Calculated properties

According to r²SCAN+SOC, PdHg<sub>2</sub>Rb<sub>2</sub>Br<sub>8</sub> [#12] (remark: The undoped crystal's own electrons and holes change the coefficient by 10 μV/K or more up to 10¹⁸ per cm³ at 900 K, and the second set's often at heavier doping and lower temperature too. Those values hang on the gap, and on giving electrons and holes the same relaxation time. r2SCAN usually makes a gap too narrow. HSE06 gives these bands a gap of 2.71 eV; The holes are so heavy that they may hop rather than move in bands, which the calculation assumes) has an intrinsic S at 900 K of -862 μV/K.
At the r²SCAN+SOC level, layered LiRhO2 [R-3m] shows an a-axis Seebeck coefficient α<sub>a</sub> (undoped, T = 900 K) of -696 μV/K and an undoped c-axis Seebeck coefficient at 900 K of -846 μV/K.
At the r²SCAN+SOC level, WCu<sub>2</sub>O<sub>4</sub> [#2] (remark: The undoped crystal's own electrons and holes change the coefficient by 10 μV/K or more up to 10¹⁹ per cm³ at 900 K, and the second set's often at heavier doping and lower temperature too. Those values, of which some even have their sign reversed, hang on the gap, and on giving electrons and holes the same relaxation time. r2SCAN usually makes a gap too narrow. HSE06 gives these bands a gap of 2.29 eV; The holes are so heavy that they may hop rather than move in bands, which the calculation assumes) shows an intrinsic S at 600 K of -551 μV/K and an intrinsic S at 900 K of -430 μV/K.
According to r²SCAN+SOC, BiCuO3 [Pnma] (remark: The undoped crystal's own electrons and holes change the coefficient by 10 μV/K or more up to 10¹⁸ per cm³ at 600 K and up to 10²⁰ at 900 K, and the second set's often at heavier doping and lower temperature too. Those values, of which some even have their sign reversed, hang on the gap, and on giving electrons and holes the same relaxation time. r2SCAN usually makes a gap too narrow. HSE06 gives these bands a gap of 1.58 eV) has an intrinsic S at 600 K of -143 μV/K and an intrinsic S at 900 K of -70 μV/K.